Simulation summary

Compound; Symmetry; Case; Method; Remark; Result
the reaction SiH3Cl* → SiH2Cl* + H* on Si-terminated tetragonal MoSi2(112) precovered with 12.1 O per nm²; -; 1.24 nm² cell; rev-vdW-DF2; "not checked against measurements; the surface itself rearranges; the layer has a lower arrangement that the search missed; may include a further rebuilding of the surface"; reaction energy (each species adsorbed separately) -0.16 eV
Dy-doped antipolar orthorhombic Pbca HfO2 with 18.8% Dy on the cation sites and 4.69% charge-compensating O vacancies on the O sites; -; stress-free, one quasi-random Hf26Dy6O61 cell; HSE06 on r2SCAN+rVV10 geometries; "not checked against measurements; the polar phase is strongly distorted; a more distorted form of the stress-free antipolar phase is lower"; energy relative to the polar Pca21 phase 5.7 meV per formula unit
NbPd2; #71; -; hybrid DFT (HSE06); not checked against measurements; "Fermi surface area summed over both spins 34.9 Å⁻²; mean Fermi velocity 7.32 ×10⁵ m/s; density of states at the Fermi level 0.486 states/(eV atom)"
4H-SiC(0001) surface with one OH bonded to each topmost Si atom; -; "surface Si atom (bonded to O and 2 C, and to F of the adsorbate; 1.4 Å below the adsorbate-free surface's top heavy atom) beside reacted F2 (split into F (on Si) and HF (with H from the slab, with no bond to the surface)), coverage 1.02 per nm²"; r2SCAN on r2SCAN+rVV10 geometries; "an idealized termination; other products may be lower"; "Bader charge of Si (ground state) 3.00 e; Bader charge of Si (with the core hole, counting its charge) 2.60 e"
H_Rh defect 4.3 Å below the Rh(111) surface; -; H sits at the side of the vacancy, whose formation is included; rev-vdW-DF2; -; "height of H above the clean surface's top atoms -4.71 Å; displacement of H from the lattice site 1.24 Å; distance from H to the nearest Rh 1.82 Å; Bader charge of H -0.07 e; largest displacement of a host atom 0.06 Å"
oxidation of the silicon model compound Si(SiH3)F2–H at the Si–H bond with AcOOH in water; -; 3 further explicit waters, etchant at 1 mol/L, multistep oxidation; LC-ωPBE-D3(BJ)/SMD//B3LYP-D4; "this method missed its lab check; the change with temperature is unreliable"; log10 of the Eyring rate per bond in s⁻¹ (80 °C, 1 mol/L of etchant) -2.4
non-crystalline InGaZnO4 formed by cooling at 3 kelvin per picosecond; -; "Zn atom (with a share of the trapped electrons; neighbours O at 1.97, 1.98 and 1.99 Å; nearest metal In at 2.58 Å; 1.99 Å from the defect) at an O vacancy (charge 0; the missing O was bonded to 1 In, 1 Ga and 1 Zn; nearest metals In at 1.7 Å, Zn at 2.0 Å, Ga at 2.1 Å, Zn at 2.8 Å and Ga at 3.1 Å)"; DFT (r2SCAN); "not checked against measurements; a learned potential made the glass; it may ionize in a larger cell; with the core hole its sign may differ"; "initial-state Zn 1s binding-energy shift (relative to its element's mean in the defect-free film) 0.55 eV; initial-state Zn 1s binding-energy shift (relative to the same atom without the defect) 0.26 eV"
hexagonal La2O3; P-3m1; interstitial W; G₀W₀@r2SCAN + r2SCAN relaxation energies; "a lower state may be missing; spin-orbit coupling matters here, and is left out; less sure for a partly filled d or f shell; r2SCAN misplaces the host's 4f levels; the host's gap may be too narrow; not converged with the cell's size; not checked against measurements"; "transition level above valence band (+2/+1) 3.51 eV; transition level above valence band (+1/0) 4.05 eV"
aqueous S²⁻; -; "singlet; ligand, in any protonation state: sulfide"; B3LYP-D4/C-PCM with 12 explicit outer waters; -; "mean number of hydrogen bonds donated to the outer waters 0.0; mean number of hydrogen bonds accepted from the outer waters 6"
H out-diffusion at the Al/Sc-terminated Al3Sc(111) surface; -; the most weakly bound atom of an adsorbed layer of 10.3 H atoms/nm² (9 per cell), with the others left on the surface, from its most stable site 2.15 to 4.3 Å deep to that up to 2.15 Å deep, no tunneling; BEEF-vdW + harmonic transition-state theory on rescaled rev-vdW-DF2 geometries and vibrations; not checked against measurements; "log10 of the rate constant in s⁻¹ (200 °C) 12.7; log10 of the rate constant in s⁻¹ (300 °C) 12.8; log10 of the rate constant in s⁻¹ (400 °C) 12.9"
reaction Ti(N(CH3)2)4* + H* → Ti(N(CH3)2)3* + HN(CH3)2* on Al-terminated γ-TiAl(110); -; -; harmonic transition-state theory on r2SCAN+rVV10//rev-vdW-DF2; "the same calculation in rev-vdW-DF2 missed its lab check on barriers; a lower path, on which other bonds change too, may exist; the slab's lower magnetic state isn't used"; "log10 of the forward rate constant in s⁻¹ (200 °C, per site at unit coverages) -3.4; log10 of the forward rate constant in s⁻¹ (300 °C, per site at unit coverages) -0.4; log10 of the forward rate constant in s⁻¹ (400 °C, per site at unit coverages) 1.7; log10 of the backward rate constant in s⁻¹ (300 °C, per site at unit coverages) -8.4"
HfSiO4; I41/amd; vacancy of Si, charge +1, spin 3/2, about Cs symmetry, nucleus: Hf with 8 O at 2.11 to 2.22 Å, 4.63 Å from the atom with the most spin; PBEsol on HSE06 geometries; "this charge is never the stable one; a lower, rearranged state exists; the state is in doubt; the ground state is unsure"; net spin on the atom (in its Voronoi cell) -0.010 electrons
alpha-quartz SiO2; -; C in an interstitial position (C_i), charge +1, spin 1/2, about C1 symmetry, nucleus: Si with 3 O at 1.58 to 1.59 Å and 1 C at 2.00 Å, 2.64 Å from the atom with the most spin; PBEsol on HSE06 geometries; a lower, rearranged state exists; net spin on the atom (in its Voronoi cell) 0.093 electrons
amorphous HfO2 with 6.7 OH per nm²; -; full inhibitor layer of benzaldehyde (bound by benzaldehyde → benzaldehyde*), 1.19 nm² cell, 0.8 molecules per nm²; r2SCAN+rVV10; "one more molecule would fit; one patch of a glass that a learned potential made; this layer may not form"; "fraction of the surface covered by the molecules' van der Waals spheres 0.32; diameter of the widest opening 7.8 Å; mean height of the molecules' top atoms above the surface 2.5 Å"
aqueous cleavage of the Si-Ge bond of SiH-Ge at a corner of a ten-atom cage cut from silicon and capped with H, as on a (111) face, with Si elsewhere (a cluster model of SiGe) by OH⁻; -; 3 further explicit waters, etchant at 1 mol/L, direct path with no adduct; ωB97M-V/C-PCM//B3LYP-D4; "this method missed its lab check; ωB97M-V's barriers for Ge and SiGe are far above those from measured etch rates"; "Gibbs energy barrier at 25 °C (largest rise from the reactants or any minimum reached first) 48.5 kJ/mol; log10 of the Eyring rate per bond in s⁻¹ (25 °C, 1 mol/L of etchant) 4.3"
the gas-phase dissociative ionization e⁻ + TiH3(SH) → TiH2(SH)⁺ (rearranged) + H + 2 e⁻; -; -; ωB97M-V//ωB97X-D3(BJ); "not checked against measurements; unsure, as CCSD(T) disagrees"; thermochemical threshold energy at 0 K 9.37 eV